First-principles data

| Compound | Symmetry | Theory | Average DOS within approximately ±0.2 eV of the Fermi level [states/eV per atom] |
|---|---|---|---|
| WMo2Te6 | C2/m | r²SCAN | 0.547 |